Simulation summary

(2×1)-reconstructed Ge(100) with one H on every dimer atom after H→F exchange of 6.3 per nm², cell area 1.28 nm² by r2SCAN+rVV10 (remark: from a provisional projection) -> bond-averaged F-Ge ICOHP for added F atoms with Ge coordination number 1 -7.13 eV, mean ICOBI per F–Ge bond, added F with 1 Ge neighbors 0.70